Simulation summary

We ran B2GP-PLYP-D3(BJ)//ωB97X-D3(BJ) on H⁻ production by DEA to gas-phase NH2F with NHF as the neutral fragment (remark: not checked against measurements) and found that its thermodynamic threshold energy at 0 K is 3.22 eV.
When the gas-phase dissociative electron attachment e⁻ + SiH2Me → SiH2⁻ + CH3 is calculated with ωB97M-V//ωB97X-D3(BJ) (remark: not checked against measurements), the thermodynamic threshold energy at 0 K is 1.69 eV.
When the gas-phase dissociative electron attachment e⁻ + PhPO3H2 → C6H6O2P (SMILES O=[P](O)c1ccccc1) + OH⁻ (parent molecule: phenylphosphonic acid) is calculated with B2GP-PLYP-D3(BJ)//ωB97X-D3(BJ) (remark: not checked against measurements), the thermodynamic threshold energy at 0 K is 3.24 eV.
We ran r2SCAN-D4//ωB97X-D3(BJ) on the gas-phase dissociative ionization e⁻ + MoEt → Mo⁺ + C2H5 + 2 e⁻ (remark: not checked against measurements) and found that its thermodynamic threshold energy at 0 K is 9.21 eV.
We ran ωB97M-V//ωB97X-D3(BJ) on the gas-phase dissociative ionization e⁻ + Pd(hfac) → Pd⁺ + hfac + 2 e⁻ (hfac: hexafluoroacetylacetonato) (remark: not checked against measurements) and found that its thermodynamic threshold energy at 0 K is 11.07 eV.
We ran CCSD(T)//ωB97X-D3(BJ) on the gas-phase dissociative ionization e⁻ + BMe2Br → BMe2 + Br⁺ + 2 e⁻ (remark: not checked against measurements) and found that its thermodynamic threshold energy at 0 K is 16.21 eV.
When the gas-phase dissociative electron attachment e⁻ + TiCpCl3 → TiCpCl2⁻ + Cl is calculated with ωB97M-V//ωB97X-D3(BJ) (remark: not checked against measurements), the thermodynamic threshold energy at 0 K is 1.84 eV.
We ran ωB97M-V//ωB97X-D3(BJ) on the gas-phase dissociative ionization e⁻ + SnMe3(acac) → SnMe2(acac)⁺ + CH3 + 2 e⁻ (acac: acetylacetonato) (remark: not checked against measurements) and found that its thermodynamic threshold energy at 0 K is 7.75 eV.
We ran CCSD(T)//ωB97X-D3(BJ) on the gas-phase ion-pair formation e⁻ + Ir(CO)(NH3) → Ir(NH3)⁻ (as loosely held pieces) + CO⁺ + e⁻ (remark: not checked against measurements) and found that its thermodynamic threshold energy at 0 K is 16.54 eV.
When Cl⁻ formation from gaseous CuCl(OH) by electron-induced ion-pair dissociation, leaving Cu(OH)⁺ is calculated with PBE0-D3(BJ)//ωB97X-D3(BJ) (remark: not checked against measurements), the thermodynamic threshold energy at 0 K is 8.91 eV.
We ran ωB97M-V//ωB97X-D3(BJ) on the gas-phase dissociative electron attachment e⁻ + In(SH)3 → In(SH)2 + SH⁻ (remark: not checked against measurements) and found that its thermodynamic threshold energy at 0 K is 0.82 eV.
We ran ωB97M-V//ωB97X-D3(BJ) on electron-impact cracking of OF2 gas to OF⁺ + F + 2e⁻ (remark: not checked against measurements) and found that its thermodynamic threshold energy at 0 K is 14.33 eV.
When Br⁻ production by DEA to gas-phase BFBr2 with BFBr as the neutral fragment is calculated with CCSD(T)//ωB97X-D3(BJ) (remark: not checked against measurements), the thermodynamic threshold energy at 0 K is 1.01 eV.
We ran PBE0-D3(BJ)//ωB97X-D3(BJ) on electron-attachment-induced OH loss from gas-phase SO2(OH) giving SO2⁻ (remark: not checked against measurements) and found that its thermodynamic threshold energy at 0 K is 0.05 eV.
We ran CCSD(T)//ωB97X-D3(BJ) on the gas-phase ion-pair formation e⁻ + SiMe2(SiMe3) → SiMe2⁻ + SiMe3⁺ + e⁻ (remark: not checked against measurements) and found that its thermodynamic threshold energy at 0 K is 8.16 eV.
When the gas-phase dissociative electron attachment e⁻ + ZnCl(OEt) → ZnCl + OEt⁻ is calculated with ωB97M-V//ωB97X-D3(BJ) (remark: not checked against measurements), the thermodynamic threshold energy at 0 K is 1.91 eV.